crystal	case	functional	CQ(⁷⁵As) [MHz]	integrated spin magnetization in the atom's Voronoi volume [electrons]
GaAs	interstitial W atom (W_i), charge +1, spin 1/2, about C3v symmetry, nucleus: As with 4 Ga at 2.48 to 2.59 Å and 1 W at 2.78 Å, 2.78 Å from the atom with the most spin, mean of 3 alike	r2SCAN on HSE06 geometries	30.3	0.054